Crystal, Functional, d_min (film–substrate) [Å], Dipole-induced potential shift at the interface [eV]
Pmn21 WTe2(001) on F-43m AlSb(110), r2SCAN+rVV10, 3.78, 0.00847
"TiAl(101)/Si2N2O(010), coincidence cell 2", r2SCAN+rVV10, 1.93, -0.155
Mo2B(211)/cubic GeTe(100), r2SCAN+rVV10, 2.11, 0.380
Ta3B2(111)/rhombohedral InSe(0001), r2SCAN+rVV10, 1.99, -0.881
"Pd(111)/LuVO4(100), coincidence cell 2", r2SCAN+rVV10, 2.08, 0.271
Ag(100)/UO3(100), r2SCAN+rVV10, 2.41, -1.06
hexagonal C(0001)/IrF3(0001), r2SCAN+rVV10, 2.36, -2.51
ZrN(100)/Zn3Mo2O9(10-2), r2SCAN+rVV10, 2.01, -2.49
Cs(111)/SrAgP(0001), r2SCAN+rVV10, 3.59, 0.443
"Ni3Sn4(100)/Bi2Se3O10(100), coincidence cell 2", r2SCAN+rVV10, 1.88, -1.27
Al(100)/TmNiSb(100), r2SCAN+rVV10, 2.40, 0.673
PtIn2(111)/BeO(10-10), r2SCAN+rVV10, 2.36, 0.488